When non-polar orthorhombic (Pbcn) Hf0.5Zr0.5O2 with S on 1.56% of the anion sites (zero pressure, one Hf16Zr16O63S SQS) is calculated with r2SCAN+rVV10, the effective coordination number of S is 3.8 and the mean bond length of S is 2.509 Å.